Calculated properties

[r2SCAN+rVV10] bare W(110), surface W atom (bonded to 10 W, and to Cl of the adsorbate; level with the adsorbate-free surface's top heavy atom; one of 9 alike) beside reacted WOCl4 (split into ClOW (on W) and 3 × Cl (on W)), coverage 0.88 per nm² (remark: other products may be lower): shortest W-W bond distance = 2.65 angstrom, longest W–W bond = 3.17 angstrom, W–Cl bond length to the adsorbate = 2.59 angstrom